Computed values

HSE06 predicts that Ag2ZnGeTe4 (I-42m) (remark: doubtful: it includes the strain energy of another functional's geometry) has a formation enthalpy of -0.25 eV/atom. PBEsol gives ordered NaGaAs0.75P0.25 (P1) a formation enthalpy of -0.38 eV/atom. PBEsol gives Fe8Si (I4/mmm) (spins ferromagnetic) a formation enthalpy of -0.11 eV/atom. PET-MAD-S 1.6 (machine-learned potential) gives SrCuSb (P63/mmc) a formation enthalpy of -0.84 eV/atom. LDA gives CBrN (Pmmn) (remark: doubtful: it relaxed to a cell whose proportions differ from the given one's by over 8%) a formation enthalpy of 0.41 eV/atom. When CBrN (Pmmn) is measured, the formation enthalpy is 33.58 kcal/mol (298 K). MACE-MPA-0 (machine-learned potential) predicts that TaVCo6 (Pmm2) has a formation enthalpy of -0.12 eV/atom. rVV10 predicts that Al2Se5 (C2/m) has a formation enthalpy of -0.57 eV/atom. SCAN predicts that HfPtGe (Pnma) has a formation enthalpy of -1.09 eV/atom. r2SCAN gives InAl2N2Sb (Cm) a formation enthalpy of -0.52 eV/atom. LAK predicts that ordered AgTe0.25Se0.25S1.5 (P1) (remark: doubtful: it includes the strain energy of another functional's geometry) has a formation enthalpy of -0.14 eV/atom. BEEF-vdW predicts that HfZr2PdNi3Sb4 (Pm) (remark: doubtful: it includes the strain energy of another functional's geometry) has a formation enthalpy of -0.52 eV/atom. TM gives Hf2FeN (R3m) (remark: doubtful: it includes the strain energy of another functional's geometry) a formation enthalpy of -0.79 eV/atom. HSE06 gives YFeSi (Pnma) a formation enthalpy of -0.12 eV/atom. HSE06 gives LiSnCl3 (Pm) a formation enthalpy of -1.37 eV/atom. SevenNet-l3i5 (machine-learned potential) predicts that ordered Li0.5Na0.5BiTe2 (Imma) (Imma site ordering, fraction of unlike pairs = 46%) has a formation enthalpy of -0.53 eV/atom. vdW-DF-cx gives ZrPt8 (I4/mmm) (remark: doubtful: it includes the strain energy of another functional's geometry) a formation enthalpy of -0.53 eV/atom. LAK predicts that TiAuNiGa (F-43m) has a formation enthalpy of -0.27 eV/atom. r2SCAN predicts that CaMgGe (P-62m) has a formation enthalpy of -0.64 eV/atom. HSE06 predicts that ZnGaSnSb3 (Imm2) has a formation enthalpy of -0.13 eV/atom. BLYP predicts that RuPtCu2Al2 (Fmm2) (remark: doubtful: it includes the strain energy of another functional's geometry) has a formation enthalpy of -0.12 eV/atom. rev-vdW-DF2 predicts that Hf2Zr2NbS10 (P3m1) has a formation enthalpy of -1.59 eV/atom. MS1 gives C6H6BIO2 (P-1) (remark: doubtful: it includes the strain energy of another functional's geometry) a formation enthalpy of -0.46 eV/atom. r2SCAN gives Rb2Cd2AsBi (P4mm) a formation enthalpy of -0.46 eV/atom. PBEsol predicts that SrTaH7 (P21/m) has a formation enthalpy of -0.20 eV/atom.